formula, symmetry, system, method, result
rhombohedral MgPt₂In₃, "R3m, no. 160", -, WC, electronic density of states near the Fermi level (within about 0.2 eV) 0.424 states/eV per atom
hexagonal niobium(IV) telluride, "P6₃/mmc, no. 194", -, r2SCAN+rVV10, electronic density of states near the Fermi level (within about 0.2 eV) 0.880 states/eV per atom
monoclinic Ir₂PtNiSi₄, "Pm, no. 6", (100)-plane biaxial strain: -3%, r²SCAN, electronic density of states near the Fermi level (within about 0.2 eV) 0.250 states/eV per atom; energy relative to the unstrained structure 31.63 meV/atom; mean biaxial stress (tension positive) -12.18 GPa
rhombohedral ZnRuP₂, "R3m, no. 160", -, vdW-DF, electronic density of states near the Fermi level (within about 0.2 eV) 0.766 states/eV per atom; ⟨vF⟩ 3.484 10⁵ m/s